First-principles data

Formula; System; Functional; Remark; Result
dried non-crystalline SiO2 with strained, surface-exposed Si and free OH at an areal density of 1.4 nm⁻²; "Si atom (in Cl5Si2; bonded to 3 Cl and Si) of reacted Si2Cl6 (split into Cl5Si2 (on O) and Cl (on Si)), coverage = 0.69/nm2"; r²SCAN ΔSCF on r²SCAN+rVV10 geometries; "its lab check passed, but had no case like this; one small patch, and a learned potential made the glass; the surface is metastable, as it has a lower form; other products may be lower"; "Si 2p3/2 XPS peak position on a binding-energy scale zeroed at the adsorbate-free surface's vacuum level and calibrated with one measured line 108.70 eV; Si 2p3/2 BE shift from the substrate signal -0.11 eV; initial-state Si 2p3/2 chemical shift referenced to the substrate signal 0.60 eV; Si 2p3/2 final-state shift vs. the substrate line -0.71 eV"
bare Si(100), with buckled dimers (p(2×2)); "surface Si atom (bonded to 3 Si, and to In of the adsorbate; 0.3 Å below the adsorbate-free surface's top heavy atom; one of 2 alike) beside reacted InMe3 (split into CH3In (on Si) and 2 × CH3 (on Si)), coverage 0.85 per nm²"; PBEsol ΔSCF on r²SCAN+rVV10 geometries; "its lab check passed, but had no case like this; other products may be lower"; "Si 2p3/2 XPS peak position on a binding-energy scale zeroed at the adsorbate-free surface's vacuum level and calibrated with one measured line 104.23 eV; Si 2p3/2 BE shift from the substrate signal -0.11 eV"
uncovered (111) face of CoSi2 with a terminal silicon–cobalt–silicon trilayer; "surface Si atom (bonded to 3 Co and 2 Si, and to Co of the adsorbate; 0.1 Å below the adsorbate-free surface's top heavy atom) beside intact adsorbed Co(CO)3(NO), coverage = 0.91/nm2"; RPBE ΔSCF on r²SCAN+rVV10 geometries; "its lab check passed, but had no case like this; at best metastable, as a reacted form is lower"; "Si 2p3/2 core-level binding energy relative to E_F (calibrated against one experimental peak) 99.06 eV; Si 2p3/2 BE shift from the substrate signal -0.44 eV"
bare NiSi (010) substrate (Pnma axes, b < a, c); "surface Si atom (bonded to 4 Ni and Si, and to C of the adsorbate; 0.1 Å above the adsorbate-free surface's top heavy atom) beside intact adsorbed CF2, coverage = 0.89/nm2"; RPBE ΔSCF on r²SCAN+rVV10 geometries; "its lab check passed, but had no case like this; the thin slab distorts; the surface is metastable, as it has a lower form; at best metastable, as a reacted form is lower; a bond of the surface opens"; "Si 2p3/2 core-level binding energy relative to E_F (calibrated against one experimental peak) 99.31 eV; Si 2p3/2 BE shift from the substrate signal -0.36 eV"